DFT results

| Formula | Symmetry | Functional | Mean distance between the oxygen site and the 6 closest atoms [Å] |
|---|---|---|---|
| Sr5O4Se | No. 12 | HSE06 | 2.671 |